DFT results

When Nb-site Co (4-fold site) in gamma-Nb4N3 (25% Co substitution) is calculated with PBEsol+DMFT, the highest long-lived on-site d-electron moment in the paramagnetic (PM) phase is 0.404 μB and the maximum short-time (τ = 0) d-shell moment is 1.621 μB.
We ran r²SCAN on a neutral Ni vacancy (site 1 of 4) in nickel germanide (Ni7Ge4) in P-6m2 (33-atom cell, Ni-rich growth conditions) and found that its E_form is -0.02 eV.
We ran PET-MAD-S 1.6 (machine-learned potential) on GaBiTe2 in R-3m and found that its stiffness matrix element C44 is 38.28 GPa, its polycrystalline Poisson's ratio ν (Hill average) is 0.247, its longitudinal wave speed cL in a polycrystal is 2.893 km/s, its speed of sound (shear waves, polycrystal) is 1.677 km/s and its elastic-constant Debye temperature TD is 176.5 K.
When the (11-20) surface of La-Pt-Pd-In compound LaPtPdIn in R3m (9.2 Å slab) is calculated with HSE06, the theoretical energy band gap is 0.00 eV.
When a neutral Pd vacancy in Y-Rh-Pd compound Y5Rh2Pd in Fmmm (calculated in a cell of 32 atoms) is calculated with r²SCAN, the N(E) within ~0.4 eV of EF is 0.829 states/eV per atom.
We ran r²SCAN+rVV10 on the Ag-Cu-Bi compound AgCu4Bi in F-43m (remark: doubtful) and found that its N(E) within ~0.4 eV of EF is 0.216 states/eV per atom.
When In4Ga2ScAlO12 in P1 is calculated with r²SCAN, the electron effective mass m* is 0.27 m_0.
When Zn-site Pt in chalcopyrite ZnSnAs2 (substitution level 1/8) is calculated with r²SCAN (remark: doubtful), the substitutional energy is 0.99 eV.